Relaxed structures from a DFT study of Cl on N's site beside Cl on N's site in free-standing monolayer h-BN

They can include metastable forms and reference structures, such as a clean host or a free molecule. Learned potentials proposed many of the starting structures, and made any amorphous part.

A slab (B81Cl2N79, charge -1, net moment 1 μB), relaxed in r2SCAN+rVV10:
162
Lattice="22.4948 0 0 -11.2474 19.4811 0 0 0 16" pbc="T T F"
B 16.237 2.187 6.719
N 16.192 3.632 6.668
N 18.651 3.657 6.676
B 14.954 4.348 6.728
B 17.423 4.366 6.681
N -7.43 18.716 6.687
N -4.956 18.732 6.745
B -6.209 19.449 6.718
B 12.515 -0.001 6.839
B 15.022 0.016 6.837
N 2.524 1.377 6.791
N 5.016 1.411 6.751
N 7.509 1.426 6.797
N 10.002 1.435 6.827
N 12.496 1.444 6.811
N 14.992 1.458 6.764
N 17.493 1.485 6.767
B 3.743 2.109 6.806
B 6.248 2.139 6.8
B 8.747 2.154 6.826
B 11.244 2.164 6.822
B 13.739 2.173 6.775
B 18.733 2.221 6.819
N 11.226 3.611 6.828
N 13.714 3.619 6.761
B 12.469 4.34 6.808
N 12.464 5.786 6.835
N 14.956 5.793 6.77
N 17.445 5.799 6.771
B 13.711 6.513 6.831
B 16.204 6.517 6.805
N -8.713 16.593 6.828
N -6.207 16.565 6.784
N -3.714 16.569 6.828
B -7.458 17.289 6.76
B -4.965 17.29 6.78
B -2.47 17.296 6.839
N -2.471 18.741 6.816
N 0.022 18.75 6.85
B -8.679 19.423 6.764
B -3.723 19.461 6.784
B -1.23 19.47 6.831
B 17.545 0.054 6.897
N 3.718 3.549 6.894
N 6.23 3.585 6.855
N 8.732 3.601 6.852
B 4.963 4.285 6.902
B 7.474 4.315 6.875
B 9.975 4.33 6.857
N 7.47 5.762 6.917
N 9.97 5.777 6.886
B 8.718 6.495 6.921
B 11.217 6.507 6.883
B 18.707 6.482 6.894
N -3.77 7.922 6.945
N 11.219 7.953 6.923
N 13.717 7.956 6.887
N 16.217 7.953 6.884
B 12.47 8.68 6.927
B 14.97 8.676 6.908
B 17.479 8.654 6.931
N 14.98 10.115 6.95
B -7.494 12.992 6.946
B -4.984 12.969 6.939
N -7.481 14.427 6.901
N -4.972 14.407 6.892
N -2.473 14.403 6.919
N 0.025 14.408 6.948
B -6.223 15.133 6.859
B -3.722 15.127 6.879
B -1.224 15.13 6.914
B 1.275 15.141 6.948
B -8.731 15.167 6.903
N -1.22 16.575 6.877
N 1.278 16.587 6.91
B 0.027 17.305 6.879
B 2.529 17.321 6.908
B -9.956 17.359 6.914
N -9.914 18.767 6.873
N 2.522 18.766 6.859
N 5.035 18.795 6.895
B 1.172 1.88 6.982
N 1.166 3.399 7.01
B 2.426 4.191 6.976
B 19.873 4.306 6.97
N -2.551 5.733 6.983
N 2.441 5.66 7.019
N 4.963 5.732 6.956
B 3.695 6.419 7.005
B 6.212 6.471 6.955
N -1.266 7.863 7.043
N 3.716 7.878 7.034
N 6.222 7.92 6.992
N 8.722 7.943 6.955
B -2.507 8.614 7.004
B 4.967 8.628 7.026
B 7.471 8.661 6.99
B 9.971 8.677 6.958
N -0.002 10.046 7.036
N -5.005 10.094 6.965
N -2.497 10.063 7.005
N 4.986 10.083 7.048
N 7.484 10.111 7.019
N 9.979 10.124 6.991
N 12.477 10.124 6.965
B -3.744 10.798 6.981
B -1.244 10.782 7.012
B 1.247 10.782 7.036
B 6.237 10.832 7.044
B 13.731 10.845 6.965
B 16.241 10.823 6.959
B 8.734 10.853 7.019
B 11.23 10.856 6.992
N -3.734 12.241 6.965
N -1.234 12.231 6.986
N 1.262 12.235 7.012
N -6.243 12.261 6.954
N 3.758 12.255 7.045
N 8.747 12.303 7.042
N 11.239 12.3 7.013
N 13.741 12.285 6.972
B -2.481 12.959 6.958
B 0.016 12.96 6.983
B 2.512 12.974 7.016
B 5.01 13.006 7.05
B 9.997 13.044 7.039
B 12.493 13.026 6.991
N 2.524 14.424 6.985
N 5.028 14.458 7.035
N 12.503 14.465 6.979
B 3.776 15.166 6.993
B 6.283 15.215 7.043
B 11.261 15.229 7.028
N 3.783 16.612 6.953
N 6.301 16.667 7.019
N 11.276 16.669 7.036
B 5.039 17.355 6.96
B 7.566 17.439 7.04
N 7.583 18.895 7.01
B 20.124 0.217 7.089
N 20.042 1.698 7.075
B -0.068 4.118 7.08
N -0.068 5.606 7.069
B -1.282 6.404 7.05
B 1.189 6.368 7.056
N 1.216 7.841 7.061
B -0.016 8.589 7.052
B 2.466 8.592 7.053
N 2.489 10.052 7.053
B 3.739 10.8 7.052
N 6.256 12.286 7.058
B 7.507 13.039 7.057
N 7.528 14.493 7.064
N 10.011 14.492 7.056
B 8.783 15.255 7.067
N 8.808 16.714 7.071
B 10.07 17.498 7.08
N 10.111 18.967 7.111
B 0.231 0.223 7.314
B -1.597 2.951 7.465
Cl 0.48 0.36 9.332
Cl -1.389 3.199 9.289

A slab (B81Cl2N79, charge -1, net moment 1 μB), relaxed in r2SCAN+rVV10:
162
Lattice="22.4948 0 0 -11.2474 19.4811 0 0 0 16" pbc="T T F"
N 16.184 3.618 6.581
N 18.628 3.638 6.639
B 14.954 4.34 6.597
B 17.42 4.35 6.576
N 14.957 5.789 6.584
N 17.447 5.794 6.593
B 16.212 6.51 6.606
B 13.742 2.168 6.72
B 16.242 2.18 6.719
N 13.712 3.613 6.653
B 12.473 4.337 6.696
N 12.468 5.784 6.696
B 13.718 6.509 6.655
B 18.715 6.476 6.745
N 13.72 7.955 6.702
N 16.22 7.953 6.667
B 14.976 8.672 6.709
B 17.484 8.651 6.746
N 10.004 1.435 6.813
N 12.495 1.44 6.767
N 14.99 1.45 6.76
N 17.493 1.477 6.848
B 11.248 2.163 6.774
N 11.231 3.609 6.753
B 9.987 4.333 6.819
N 9.98 5.78 6.842
B 11.226 6.507 6.786
N -3.769 7.924 6.789
N 11.225 7.953 6.829
B 12.476 8.677 6.792
N -5.005 10.095 6.798
N 14.981 10.115 6.772
B 13.734 10.839 6.836
B 16.242 10.82 6.801
N -6.247 12.263 6.841
B -1.232 19.471 6.836
B 1.264 19.478 6.836
B 15.016 0.014 6.884
N 7.517 1.429 6.895
B 8.758 2.158 6.856
B 18.748 2.222 6.891
N 8.745 3.604 6.871
N -2.56 5.736 6.891
B 8.733 6.5 6.938
B -2.506 8.607 6.928
B 9.98 8.675 6.933
N -2.499 10.063 6.938
N 12.48 10.122 6.853
B -3.744 10.795 6.872
B 11.234 10.848 6.949
N -3.739 12.243 6.883
N 13.74 12.281 6.892
B -7.496 12.989 6.88
B -4.987 12.969 6.863
B -2.486 12.96 6.929
N -7.488 14.428 6.915
N -4.981 14.412 6.874
N -2.481 14.407 6.91
B -6.23 15.136 6.901
B -3.729 15.13 6.884
B -1.231 15.131 6.935
N -6.219 16.575 6.927
N -3.724 16.574 6.875
N -1.228 16.577 6.897
B -4.972 17.296 6.901
B -2.476 17.298 6.872
B 0.02 17.305 6.905
N -4.967 18.738 6.911
N -2.478 18.743 6.853
N 0.016 18.749 6.852
N 2.515 18.762 6.896
B -3.725 19.466 6.882
B 17.532 0.056 7.011
N 5.035 1.419 7.016
B 6.27 2.15 6.967
N 6.258 3.594 6.998
B 7.497 4.325 6.952
B 19.852 4.287 6.956
N 7.488 5.77 6.99
N -1.268 7.861 7.048
N 8.732 7.946 6.983
N 9.984 10.122 6.987
B -1.25 10.781 7.015
N -1.241 12.234 6.995
N 11.24 12.293 7.007
B 0.008 12.961 7.04
B 12.493 13.013 6.976
N 0.016 14.41 7
N 12.499 14.455 7.032
B 1.265 15.142 7.027
B -8.736 15.158 6.991
N -8.722 16.594 7.041
N 1.269 16.587 6.969
B -7.466 17.296 7.01
B 2.52 17.321 6.98
N 5.024 18.791 6.994
B -6.213 19.458 6.989
B 3.788 2.134 7.092
N 3.767 3.573 7.111
B 5.004 4.308 7.077
N 4.989 5.752 7.118
B -1.288 6.385 7.071
B 6.234 6.485 7.078
N 6.236 7.932 7.118
B -0.024 8.589 7.123
B 7.483 8.665 7.075
N -0.008 10.051 7.101
N 7.489 10.113 7.117
B 1.239 10.784 7.142
B 8.738 10.847 7.077
N 1.254 12.239 7.114
N 8.746 12.295 7.12
B 2.503 12.976 7.14
B 9.995 13.027 7.09
N 2.514 14.426 7.102
N 10.003 14.475 7.139
B 3.765 15.167 7.12
B 11.254 15.2 7.129
N 3.771 16.611 7.066
B 5.025 17.355 7.081
N -7.45 18.73 7.057
N 2.557 1.392 7.151
N 20.056 1.696 7.201
B 1.325 2.093 7.179
N 1.271 3.507 7.199
B 2.502 4.27 7.176
N -0.055 5.61 7.208
N 2.479 5.711 7.208
B 1.186 6.38 7.212
B 3.723 6.454 7.181
N 1.218 7.855 7.193
N 3.731 7.903 7.201
B 2.466 8.602 7.202
B 4.979 8.643 7.176
N 2.487 10.062 7.193
N 4.991 10.093 7.194
B 3.736 10.806 7.198
B 6.24 10.834 7.172
N 3.752 12.26 7.189
N 6.252 12.285 7.191
B 5.003 13.005 7.191
B 7.502 13.027 7.171
N 5.018 14.457 7.176
N 7.516 14.479 7.188
B 6.271 15.209 7.181
B 8.765 15.226 7.18
N 11.265 16.642 7.217
N 6.287 16.661 7.161
N 8.781 16.68 7.204
B -9.964 17.328 7.199
B 7.545 17.433 7.186
N 7.568 18.887 7.163
B -8.691 19.439 7.206
B 20.087 0.239 7.281
B -0.058 4.085 7.283
B 10.03 17.429 7.262
N -9.928 18.748 7.373
N 10.059 18.884 7.4
B -1.542 3.178 7.514
B -11.147 19.432 7.796
Cl 0.186 0.836 9.392
Cl -1.808 3.568 9.424

A slab (B81Cl2N79, charge -1, net moment 1 μB), relaxed in r2SCAN+rVV10:
162
Lattice="22.4948 0 0 -11.2474 19.4811 0 0 0 16" pbc="T T F"
Cl 0.621 1.506 6.528
Cl 20.414 3.558 6.611
B 1.401 2.109 8.067
N 1.281 3.51 8.415
N 2.58 1.394 8.513
B -1.567 3.188 8.482
B -0.047 4.079 8.547
B 2.498 4.264 8.603
B 3.791 2.135 8.696
N 3.774 3.575 8.675
N -0.051 5.601 8.734
N 2.478 5.707 8.701
B 1.188 6.376 8.727
B -8.678 19.462 8.703
B 0.092 0.02 8.772
B 20.072 0.247 8.818
B 5.003 4.307 8.796
N 4.99 5.752 8.807
B 3.72 6.45 8.763
N 1.22 7.852 8.783
N 3.731 7.901 8.787
B 2.466 8.599 8.79
B 4.977 8.641 8.825
N 2.488 10.06 8.817
N 4.99 10.093 8.827
B 3.736 10.804 8.824
N 3.754 12.259 8.841
N 6.252 12.284 8.843
B 5.003 13.004 8.844
N 7.515 14.479 8.839
B 8.763 15.224 8.835
N 11.264 16.648 8.83
N 8.78 16.679 8.812
B -9.964 17.33 8.833
B 10.026 17.422 8.793
N -7.446 18.737 8.846
N -9.935 18.767 8.782
N 10.056 18.892 8.762
N 5.035 1.421 8.867
N 20.048 1.695 8.862
B 6.27 2.152 8.929
N 6.258 3.595 8.902
B -1.281 6.375 8.925
B 6.233 6.484 8.877
N -1.264 7.854 8.938
N 6.235 7.932 8.87
B -0.022 8.584 8.859
B 7.482 8.664 8.917
N -0.006 10.048 8.883
N 7.489 10.113 8.894
B -1.248 10.779 8.948
B 1.241 10.782 8.856
B 6.239 10.832 8.852
B 8.738 10.846 8.924
N 1.255 12.237 8.883
N 8.746 12.296 8.89
B 0.009 12.96 8.93
B 2.504 12.975 8.873
B 7.501 13.026 8.854
B 9.996 13.027 8.904
N 2.515 14.425 8.907
N 5.019 14.456 8.86
N 10.004 14.476 8.864
N 12.5 14.456 8.923
B -8.733 15.157 8.93
B 3.765 15.166 8.902
B 6.27 15.209 8.854
B 11.254 15.199 8.872
N -8.72 16.595 8.886
N 3.772 16.611 8.95
N 6.287 16.661 8.876
B -7.464 17.303 8.904
B 5.024 17.356 8.945
B 7.541 17.433 8.852
N 7.562 18.887 8.891
B -6.207 19.463 8.89
B 17.526 0.059 9.031
N 7.518 1.43 9.007
B 7.496 4.324 8.972
N 7.488 5.771 8.954
B 8.733 6.499 9.016
N 8.733 7.947 8.99
B -2.501 8.602 9.047
B 9.981 8.675 9.034
N -2.497 10.06 9.016
N 9.985 10.122 8.992
B 11.236 10.847 9.015
N -3.738 12.242 9.027
N -1.24 12.232 8.955
N 11.241 12.293 8.963
N 13.742 12.281 9.028
B -7.493 12.988 9.022
B -4.986 12.969 9.031
B -2.485 12.959 8.992
B 12.495 13.012 8.972
N -7.485 14.428 8.979
N -4.98 14.412 9.009
N -2.48 14.406 8.997
N 0.017 14.41 8.958
B -6.228 15.138 8.985
B -3.728 15.131 9.005
B -1.231 15.131 8.991
B 1.266 15.142 8.953
N -6.219 16.578 8.964
N -3.723 16.574 9.007
N -1.228 16.577 9.019
N 1.269 16.588 9.001
B -4.969 17.298 8.98
B -2.476 17.3 9.024
B 0.02 17.306 9.034
B 2.519 17.322 9.01
N -4.963 18.74 8.967
N -2.476 18.744 9.043
N 5.021 18.792 9.028
B -3.722 19.468 9.008
B 12.51 -0.001 9.12
B 15.013 0.016 9.119
N 10.005 1.436 9.104
B 8.757 2.159 9.057
N 8.745 3.605 9.054
B 9.987 4.333 9.115
B 19.856 4.284 9.111
N 9.98 5.78 9.102
N 11.227 7.953 9.121
B 12.478 8.676 9.149
N -5.003 10.094 9.127
N 12.482 10.121 9.088
N 14.984 10.114 9.146
B -3.742 10.793 9.058
B 13.737 10.838 9.089
B 16.245 10.819 9.111
N -6.245 12.261 9.055
N 0.016 18.751 9.082
N 2.514 18.764 9.086
B -1.232 19.472 9.079
N 12.494 1.442 9.183
N 14.988 1.452 9.24
N 17.49 1.478 9.206
B 11.247 2.164 9.16
B 18.744 2.227 9.183
N 11.231 3.61 9.182
B 12.474 4.338 9.249
N -2.552 5.734 9.151
N 12.47 5.785 9.245
B 11.227 6.506 9.158
N -3.766 7.923 9.19
N 13.722 7.955 9.234
B 17.487 8.65 9.205
B 14.979 8.671 9.223
B 13.74 2.17 9.25
B 16.238 2.183 9.308
N 13.713 3.615 9.308
B 13.72 6.509 9.29
B 18.721 6.475 9.271
N 16.222 7.952 9.281
N 16.184 3.621 9.438
B 14.955 4.342 9.383
N 14.958 5.79 9.379
N 17.45 5.795 9.424
B 16.215 6.51 9.37
N 18.634 3.638 9.46
B 17.423 4.352 9.472

A slab (B81Cl2N79, charge -1, net moment 1 μB), relaxed in HSE06:
162
Lattice="22.4557 0 0 -11.2278 19.4472 0 0 0 16" pbc="T T F"
N 13.688 3.607 6.624
N 16.156 3.612 6.554
N 18.595 3.633 6.642
B 14.928 4.333 6.567
B 17.389 4.343 6.56
N 14.93 5.779 6.554
N 17.416 5.784 6.57
B 13.693 6.499 6.627
B 16.183 6.499 6.576
N 16.191 7.94 6.636
N 12.473 1.439 6.745
N 14.965 1.448 6.736
B 13.718 2.165 6.695
B 16.214 2.177 6.698
N 11.21 3.604 6.734
B 12.451 4.33 6.672
N 12.445 5.775 6.671
B 18.681 6.466 6.73
N 13.695 7.943 6.674
B 17.453 8.637 6.715
B 14.949 8.658 6.68
N 14.954 10.099 6.743
N 9.986 1.434 6.8
N 17.463 1.476 6.838
B 8.742 2.155 6.849
B 11.228 2.16 6.756
B 9.969 4.326 6.807
N 9.961 5.771 6.83
B 11.205 6.497 6.768
N -3.762 7.912 6.763
N 11.205 7.941 6.811
B 12.454 8.663 6.769
N -4.997 10.079 6.767
N 12.457 10.105 6.831
B -3.738 10.777 6.841
B 13.709 10.822 6.811
B 16.213 10.803 6.771
N -6.237 12.242 6.813
B -4.979 12.948 6.835
N -4.973 14.388 6.849
N -2.474 18.712 6.84
N 0.016 18.718 6.833
B -1.231 19.438 6.821
B 1.262 19.445 6.816
B 14.991 0.015 6.865
N 7.503 1.428 6.891
B 18.715 2.22 6.895
N 8.729 3.599 6.865
N -2.559 5.727 6.894
B 8.717 6.49 6.933
B -2.502 8.593 6.904
B 9.962 8.661 6.922
N -2.495 10.047 6.91
B 11.214 10.83 6.933
N -3.733 12.223 6.853
N 13.714 12.261 6.869
B -2.482 12.938 6.902
B -7.484 12.967 6.855
N -7.476 14.404 6.895
N -2.477 14.382 6.886
B -6.22 15.111 6.881
B -3.723 15.105 6.861
B -1.229 15.106 6.913
N -6.21 16.547 6.913
N -3.718 16.546 6.857
N -1.227 16.549 6.878
B -4.964 17.267 6.888
B -2.473 17.269 6.855
B 0.02 17.276 6.886
N -4.96 18.707 6.905
N 2.511 18.731 6.877
B -3.719 19.433 6.875
B 17.503 0.057 7.003
N 5.025 1.417 7.024
B 6.259 2.147 6.971
N 6.246 3.589 7.003
B 7.483 4.318 6.952
B 19.811 4.281 6.974
N 7.474 5.761 6.99
N -1.267 7.847 7.032
N 8.716 7.934 6.978
N 9.966 10.105 6.977
B -1.248 10.764 6.991
N -1.239 12.213 6.97
N 11.219 12.273 6.994
B 0.008 12.94 7.018
B 12.47 12.991 6.959
N 0.016 14.386 6.979
N 12.476 14.431 7.02
B -8.722 15.132 6.978
B 1.263 15.117 7.009
N -8.708 16.565 7.036
N 1.266 16.559 6.951
B -7.454 17.267 7.005
B 2.515 17.292 6.963
N 5.016 18.76 6.982
B -6.203 19.425 6.992
B 3.781 2.132 7.11
N 3.76 3.568 7.126
B 4.994 4.302 7.085
N 4.98 5.743 7.123
B -1.287 6.375 7.066
B 6.223 6.475 7.08
N 6.224 7.919 7.119
B -0.025 8.575 7.108
B 7.469 8.651 7.073
N -0.008 10.034 7.082
N 7.476 10.097 7.114
B 1.236 10.767 7.127
B 8.722 10.829 7.071
N 1.251 12.218 7.098
N 8.73 12.275 7.115
B 2.498 12.955 7.128
B 9.977 13.006 7.082
N 2.509 14.402 7.089
N 9.985 14.451 7.135
B 3.758 15.141 7.11
B 11.233 15.175 7.124
N 3.765 16.583 7.054
B 5.017 17.326 7.072
N -7.438 18.699 7.062
N 2.553 1.391 7.179
N 20.02 1.697 7.215
B 1.326 2.093 7.218
N 1.267 3.503 7.222
B 2.496 4.264 7.19
N -0.057 5.601 7.207
N 2.473 5.703 7.211
B 1.183 6.37 7.21
B 3.715 6.444 7.183
N 1.215 7.842 7.185
N 3.723 7.891 7.199
B 2.46 8.588 7.196
B 4.969 8.629 7.175
N 2.481 10.046 7.185
N 4.981 10.077 7.192
B 3.728 10.788 7.192
B 6.228 10.816 7.169
N 3.745 12.24 7.181
N 6.241 12.265 7.186
B 4.993 12.984 7.184
B 7.488 13.006 7.167
N 5.009 14.433 7.169
N 7.502 14.455 7.185
B 6.259 15.185 7.176
B 8.749 15.201 7.178
N 6.276 16.634 7.157
N 11.244 16.614 7.219
N 8.765 16.652 7.207
B -9.947 17.297 7.204
B 7.531 17.405 7.186
N 7.556 18.857 7.165
B -8.677 19.405 7.225
B 20.052 0.242 7.293
B -0.062 4.081 7.295
B 10.011 17.4 7.271
N -9.911 18.712 7.392
N 10.04 18.852 7.42
B -1.55 3.167 7.541
B -11.128 19.385 7.835
Cl 0.192 0.775 9.446
Cl -1.783 3.533 9.446

A slab (B81Cl2N79, charge +2), relaxed in HSE06:
162
Lattice="22.4557 0 0 -11.2278 19.4472 0 0 0 16" pbc="T T F"
Cl 20.367 3.189 6.466
Cl 0.171 1.391 7.578
B 20.447 2.757 8.17
B 1.441 2.22 8.647
B 11.272 19.218 8.555
N 9.98 18.74 8.716
B 19.957 0.072 8.791
N 19.921 1.553 8.769
N 1.204 3.586 8.896
B 0.026 4.376 8.919
N -9.94 18.69 8.872
N 2.534 1.433 8.958
N -0.028 5.744 9.033
B 9.977 17.27 8.968
N 7.517 18.781 9.017
B -8.685 19.416 8.986
B 2.509 4.339 9.118
B 19.947 4.332 9.139
B -1.271 6.505 9.133
B 1.254 6.496 9.11
N 8.74 16.583 9.056
N 11.231 16.571 9.082
B 12.498 17.237 9.093
B 7.496 17.313 9.068
B 17.469 0.009 9.213
B 3.785 2.165 9.203
B 18.672 2.156 9.221
N 3.727 3.601 9.218
N -2.488 5.74 9.186
N 2.481 5.756 9.157
B 3.75 6.491 9.234
N -1.252 7.917 9.203
N 1.241 7.914 9.161
N 3.739 7.92 9.232
B 2.5 8.65 9.206
B -0.002 8.652 9.199
N 2.496 10.082 9.23
B 3.748 10.811 9.242
N 3.749 12.25 9.247
N 6.243 12.252 9.241
B 4.997 12.974 9.236
B 7.489 12.97 9.234
N 5.002 14.419 9.224
N 7.493 14.418 9.186
N 9.983 14.413 9.211
B 6.247 15.14 9.185
B 8.736 15.127 9.154
B 11.229 15.116 9.208
N 6.257 16.593 9.155
B 4.998 17.296 9.235
N -7.475 18.723 9.202
N 4.996 1.442 9.331
N 18.735 3.604 9.348
B 4.997 4.331 9.313
N 4.983 5.763 9.3
B 6.243 6.49 9.343
B 18.703 6.485 9.325
N 6.236 7.925 9.316
B 4.996 8.65 9.268
B 7.488 8.649 9.34
B -2.503 8.65 9.299
N -2.494 10.079 9.344
N 0.001 10.079 9.254
N 4.992 10.086 9.254
N 7.486 10.088 9.307
B -1.247 10.807 9.319
B 1.252 10.809 9.256
B 6.242 10.81 9.267
B 8.735 10.808 9.321
N 1.253 12.245 9.291
N 11.227 12.249 9.348
N 8.735 12.251 9.276
B 0.005 12.968 9.343
B 2.502 12.971 9.277
B 9.982 12.965 9.281
N 2.504 14.411 9.298
N 12.475 14.408 9.308
B 3.75 15.133 9.267
B 13.73 15.107 9.332
N -8.723 16.556 9.254
N 3.756 16.577 9.286
B -7.47 17.269 9.283
N 5.007 18.74 9.282
B -6.218 19.444 9.32
B 14.978 0.006 9.397
N 17.465 1.445 9.352
B 6.253 2.168 9.405
N 6.23 3.606 9.392
B 7.489 4.33 9.43
B 17.45 4.34 9.425
N 7.481 5.767 9.403
N 17.471 5.763 9.414
B 8.734 6.489 9.427
N -3.739 7.913 9.351
N 8.731 7.927 9.394
B 9.98 8.648 9.412
B 17.462 8.645 9.422
N -4.987 10.079 9.437
N 9.98 10.088 9.376
N 12.474 10.087 9.441
B -3.743 10.805 9.408
B 11.227 10.806 9.391
N -3.739 12.242 9.434
N -1.243 12.242 9.362
N 13.722 12.246 9.425
B -7.483 12.958 9.437
B -2.491 12.965 9.414
B 12.475 12.961 9.365
N -7.482 14.402 9.409
N -2.49 14.405 9.44
N 0.007 14.407 9.378
B -6.231 15.118 9.424
B -1.24 15.127 9.426
B 1.255 15.13 9.355
N -6.234 16.565 9.388
N 1.258 16.572 9.391
B -4.98 17.283 9.422
B 0.008 17.29 9.443
B 2.504 17.292 9.365
N -4.987 18.729 9.411
N 2.508 18.734 9.418
B 7.496 0.003 9.459
B 9.988 0.004 9.494
B 12.482 0.005 9.473
N 7.487 1.446 9.461
N 9.984 1.446 9.508
N 12.481 1.446 9.51
N 14.978 1.447 9.473
B 8.74 2.167 9.488
B 11.231 2.167 9.518
B 13.722 2.167 9.512
B 16.209 2.167 9.458
N 8.73 3.607 9.478
N 11.229 3.607 9.522
N 13.728 3.607 9.534
N 16.229 3.607 9.489
B 9.982 4.329 9.496
B 12.474 4.329 9.529
B 14.966 4.33 9.518
N 9.979 5.767 9.475
N 12.476 5.767 9.518
N 14.974 5.766 9.512
B 11.226 6.489 9.488
B 13.718 6.489 9.512
B 16.209 6.492 9.47
N 11.227 7.928 9.46
N 13.723 7.927 9.494
N 16.22 7.924 9.464
B 12.472 8.648 9.469
B 14.966 8.648 9.481
N 14.971 10.085 9.471
B -6.238 10.802 9.461
B 13.721 10.805 9.45
N -6.235 12.242 9.461
B -4.987 12.962 9.455
N -4.987 14.404 9.456
B -3.736 15.124 9.455
N -3.738 16.567 9.458
N -1.241 16.569 9.453
B -2.487 17.288 9.469
N -2.491 18.731 9.483
N 0.008 18.732 9.477

A slab (B81Cl2N79, charge +1, net moment 1 μB), relaxed in HSE06:
162
Lattice="22.4557 0 0 -11.2278 19.4472 0 0 0 16" pbc="T T F"
Cl -0.709 2.53 5.86
B 20.67 2.723 7.237
N 19.915 1.602 7.773
B 19.874 4.222 7.797
N -2.496 5.67 7.945
B 20.029 0.156 7.983
B 18.619 2.197 8.024
N 18.597 3.626 8.034
B 18.709 6.434 8.048
B 17.478 0.032 8.127
B 17.381 4.349 8.143
N 17.43 5.772 8.111
N -1.252 7.85 8.124
N -3.743 7.88 8.09
B -2.491 8.593 8.093
B 17.465 8.622 8.128
N -2.489 10.041 8.102
N 0.001 10.037 8.133
N -4.988 10.063 8.137
B -3.735 10.773 8.123
B -1.242 10.767 8.117
B 1.249 10.771 8.139
N -3.731 12.217 8.138
N -1.236 12.212 8.122
N 1.257 12.219 8.13
N 3.754 12.241 8.142
B -2.482 12.936 8.135
B 0.009 12.939 8.129
B 2.504 12.955 8.134
B 5.002 12.98 8.145
N 0.015 14.385 8.139
N 2.512 14.399 8.134
N 5.015 14.43 8.134
B 1.262 15.113 8.144
B 3.758 15.133 8.135
B 6.264 15.174 8.135
N 3.763 16.576 8.145
N 6.278 16.623 8.125
N 8.787 16.676 8.142
B 5.012 17.308 8.14
B 7.528 17.375 8.113
N 7.544 18.828 8.068
B 14.97 0.006 8.209
N 7.489 1.429 8.249
N 9.975 1.434 8.246
N 17.42 1.462 8.174
B 16.173 2.176 8.233
N 16.156 3.615 8.237
N 14.939 5.776 8.235
B -1.258 6.395 8.159
B 6.218 6.474 8.247
B 13.695 6.5 8.247
B 16.189 6.496 8.172
N 1.237 7.864 8.19
N 3.726 7.884 8.224
N 6.224 7.917 8.23
N 8.718 7.933 8.24
N 11.21 7.939 8.249
N 13.703 7.938 8.229
N 16.201 7.929 8.163
B -0.008 8.587 8.155
B 2.483 8.605 8.188
B 4.974 8.626 8.212
B 7.47 8.651 8.225
B 9.964 8.663 8.238
B 12.458 8.662 8.235
B 14.954 8.653 8.196
N 2.495 10.053 8.157
N 4.987 10.076 8.183
N 7.48 10.098 8.205
N 9.97 10.107 8.225
N 12.463 10.104 8.225
N 14.962 10.092 8.192
B 3.74 10.792 8.16
B 6.234 10.818 8.183
B 8.727 10.83 8.207
B 11.218 10.831 8.223
B 13.715 10.82 8.211
B 16.221 10.794 8.169
N -6.232 12.235 8.178
N 6.249 12.267 8.162
N 8.737 12.28 8.191
N 11.224 12.277 8.217
N 13.719 12.261 8.213
B -4.978 12.945 8.166
B -7.48 12.965 8.204
B 7.495 13.008 8.168
B 9.983 13.01 8.201
B 12.475 12.993 8.22
N -7.475 14.405 8.219
N -4.973 14.385 8.184
N -2.479 14.381 8.152
N 12.477 14.439 8.229
N 7.514 14.463 8.15
N 9.992 14.461 8.195
B -8.72 15.138 8.237
B -6.218 15.109 8.213
B -3.726 15.103 8.177
B -1.232 15.106 8.154
B 8.763 15.208 8.163
B 11.236 15.184 8.219
N -6.212 16.547 8.235
N -3.722 16.545 8.198
N -1.231 16.548 8.174
N 1.263 16.557 8.163
N 11.244 16.638 8.231
B -4.966 17.268 8.226
B -2.477 17.269 8.196
B 0.012 17.274 8.182
B 2.508 17.286 8.17
B 10.039 17.437 8.181
N -4.963 18.709 8.245
N -2.48 18.712 8.217
N 0.008 18.717 8.211
N 2.501 18.727 8.205
N 5.004 18.748 8.159
N 10.085 18.939 8.159
B -3.726 19.435 8.237
B -1.24 19.44 8.225
B 1.25 19.443 8.226
B 0.166 0.208 8.3
N 2.511 1.4 8.345
N 5.001 1.421 8.283
N 12.46 1.439 8.258
N 14.943 1.447 8.254
B 3.747 2.132 8.311
B 6.241 2.149 8.264
B 8.729 2.156 8.251
B 11.213 2.161 8.261
B 13.696 2.168 8.27
N 3.723 3.563 8.294
N 6.225 3.589 8.261
N 8.718 3.599 8.258
N 11.205 3.605 8.274
N 13.685 3.609 8.285
B 4.971 4.298 8.27
B 7.468 4.317 8.257
B 9.96 4.328 8.266
B 12.444 4.331 8.279
B 14.919 4.337 8.259
N 2.463 5.682 8.321
N 4.971 5.738 8.263
N 7.468 5.76 8.252
N 9.96 5.77 8.263
N 12.45 5.774 8.27
B 1.229 6.419 8.292
B 3.712 6.433 8.268
B 8.714 6.489 8.252
B 11.203 6.496 8.262
N -8.713 16.577 8.261
B -9.952 17.319 8.269
B -7.455 17.269 8.264
N -7.438 18.703 8.289
N -9.934 18.756 8.316
B -8.668 19.418 8.32
B -6.203 19.429 8.274
B 1.184 1.941 8.433
B 2.447 4.222 8.354
N -0.018 5.679 8.414
N 1.188 3.442 8.514
B 0.089 4.303 8.864
Cl -1.027 3.716 10.14
